Calculations on ordered YMg$_{0.5}$Zn$_{1.5}$ (10$\bar{1}$3) (space group P$\bar{3}$m1) with r²SCAN yield a WF of 3.6 eV.
Calculations on MoAl$_{5}$ (01$\bar{1}$2) (space group R$\bar{3}$c) with r²SCAN yield a WF of 4.2 eV.